Calculated properties

With HISS, we obtain for O on N's site in Si2N2O [Cmc21] (net spin 1 μB at charge 0 and 0 μB at charge -1, in a metastable form at charge -1) (remark: one charge is never the lowest (negative U); this method missed its lab check) an E(0/−) - E$_{VBM}$ of 5.15 eV and an E$_{CBM}$ - E(0/−) of 2.28 eV. Calculations on a platinum atom occupying an aluminum lattice site in Al$_3$YN$_4$ [Cm, no. 8] (an ordered alloy, on the 2a site with 4 N neighbours at a mean 1.95 Å) with r²SCAN with HSE06 band edges (remark: spin-orbit coupling matters here, and is left out; less sure for a partly filled d or f shell; the host's gap may be too narrow) yield an E(2+/+) - E$_{VBM}$ of 0.93 eV, an E$_{CBM}$ - E(2+/+) of 2.79 eV, an E(+/0) - E$_{VBM}$ of 1.25 eV, an E$_{CBM}$ - E(+/0) of 2.46 eV, an E(0/−) - E$_{VBM}$ of 1.96 eV and an E$_{CBM}$ - E(0/−) of 1.75 eV.